Simulation summary

formula; symmetry; system; functional; remark; result
shorted capacitor of wurtzite Al0.67Sc0.33N (0001) on Ti-ended TiN(111) and under Al(111); -; 8 cation planes thick, ordered alloy with zigzag chains of the rarer cation, rock-salt TiN and fcc Al strained to fit the film, abrupt single-domain model, polarized away from the top interface; HSE06 band edges on the r²SCAN+rVV10 line-up; "this method missed its lab check; the bottom electrode is strained by up to 5.6%; an electrode reconstructed"; "electron barrier (interface that the polarization points away from) 1.48 eV; electron barrier (interface that the polarization points toward) 2.16 eV; hole barrier (interface that the polarization points away from) 2.89 eV; hole barrier (interface that the polarization points toward) 2.20 eV"
an O vacancy near the interface of HfO2/SiO2 on Si(001); -; 2.7 Å into the amorphous SiO2 from interface 2, the first interface of SiO2 with HfO2, at a site bonded to 2 Si; r2SCAN; "one site in one model; shallow levels aren't counted"; stable charge across the gap of Si 0.00 e
α-quartz SiO2; P3221; interstitial N, net spin 1 μB at charge -2 and 0 μB at charge -3, in a metastable form at charge -2; HSE06 + one-dimensional multiphonon theory; "one charge is never the lowest (negative U); an unsure charge correction; one vibration describes it poorly; the repulsion is overstated; such values missed their lab check badly, and real capture can be far faster"; "direct multiphonon capture cross-section at 300 K (electron capture at charge -2) 6.5e-23 cm²; direct multiphonon capture cross-section at 450 K (electron capture at charge -2) 7.5e-22 cm²; direct multiphonon capture coefficient at 300 K (electron capture at charge -2) 1.1e-15 cm³/s; activation energy of the capture cross-section near 300 K (electron capture at charge -2) 0.17 eV"
Ru(0001) slab with an ordered (2×2) overlayer of O adatoms in threefold hcp positions (¼ monolayer); -; Cl atom (bonded to Zr, and to 2 Ru of the surface) of intact adsorbed ZrCl4, surface concentration Γ = 0.99 nm⁻²; RPBE ΔSCF on r²SCAN+rVV10 geometries; not checked against measurements; core-level Cl 2p3/2 binding-energy shift (relative to Cl bonded to Zr in gaseous ZrCl4, after adding the adsorbate-free surface's work function) -2.04 eV
Zr; P63/mmc; Cu diffusion via vacancies, replacing zirconium, with a zirconium-site vacancy as its partner; r2SCAN; not checked against measurements; "migration barrier (within the (001) plane) 0.86 eV; upper bound on the migration barrier (in all three dimensions) 0.96 eV; top of the highest hop in which the guest moves (above the lowest guest-vacancy pair) 0.86 eV; solute-vacancy binding energy (positive if they attract) 0.08 eV"
baddeleyite-type HfO2; -; F–F defect pair (F_O–F_i), charge -1, spin 1/2, on the O site with 3 Hf at a mean 2.08 Å, about C1 symmetry, nucleus: Hf with 6 O at 2.12 to 2.23 Å and 2 F at 2.30 to 2.65 Å, with the most spin; DD-PBE0 on HSE06 geometries; -; net spin on the atom (in its Voronoi cell) 0.298 electrons
non-crystalline In–Ga–Zn oxide with [In]:[Ga]:[Zn] = 5:1:3; -; "O atom (bonded to 4 In; 3.99 Å from the defect) at an O vacancy holding two H (charge 0; as two H on metals; the missing O was bonded to 3 In and 1 Zn; nearest metals In at 1.9 Å, In at 2.5 Å, In at 2.5 Å, Zn at 2.6 Å and In at 3.6 Å)"; r2SCAN; "not checked against measurements; a learned potential made the glass; with the core hole its sign may differ"; "initial-state O 1s binding-energy shift (relative to its element's mean in the defect-free film) -0.63 eV; initial-state O 1s binding-energy shift (relative to the same atom without the defect) -0.06 eV"
elementary step MoO2F* + * → MoOF* + O* on Mo(321); -; -; r²SCAN+rVV10//rev-vdW-DF2; the same calculation in rev-vdW-DF2 missed its lab check; activation barrier from the adsorbed reactant 0.69 eV
H3PO4-assisted hydrolysis of the Ge–Si bond in the SiGe cluster model GeH2(SiH3)-SiH3 in aqueous solution; -; 1 M etchant, +3 explicit H2O, direct reaction, no adduct formed; LC-ωPBE-D3(BJ)/SMD//B3LYP-D4; this method missed its lab check; "Gibbs energy of the reactant complex relative to the separated reactants (25 °C) 28.3 kJ/mol; Gibbs energy of the transition state relative to the separated reactants (Ge-O forms, Ge-Si breaks and H transfer, 25 °C) 210.8 kJ/mol; Gibbs energy of the product complex relative to the separated reactants (25 °C) 33.3 kJ/mol"
Cu; Fm-3m; adsorbed atomic N on the (100) surface, unreconstructed, with the step along [011], on the vicinal (9 -1 1) surface with terraces 11.4 Å wide, one N per 7.6 Å of step, with N in the terrace's middle, bonded to 4 Cu of the terrace and 1 Cu beneath the surface; PBEsol; -; "height above the unrelaxed terrace 0.48 Å; shortest N-Cu distance 1.89 Å"
4H-SiC; P63mc; Co substitutional on Si (Co_Si), 4H polytype, charge -2, spin 3/2, on the hexagonal site of Si, about C3v symmetry, nucleus: Si with 4 C at 1.82 to 1.91 Å, 3.07 Å from the atom with the most spin, mean of 6 alike; PBEsol on HSE06 geometries; -; net spin on the atom (in its Voronoi cell) 0.022 electrons
non-crystalline In–Ga–Zn oxide with [In]:[Ga]:[Zn] = 2:1:1; -; O atom (bonded to 2 In and 2 Ga at 1.85 to 2.43 Å), pristine, quenched model 7; LAK on r²SCAN geometries; "such values missed their lab check; a learned potential made the glass"; quadrupole coupling C_Q of ¹⁷O -3.19 MHz